First-principles data

HfNb2N3 in P4/mmm / DFT (PBE) / density of states within about 0.4 eV of the Fermi level 0.450 states/eV per atom
τ-Ti3Ni20B6 / DFT (PBE) / formation energy -0.4 eV per atom